We ran G₀W₀@r2SCAN, before the exciton on BeMoO4 (space group Pm-3n) and found that its calculated band gap by G0W0, before the exciton is 7.23 eV.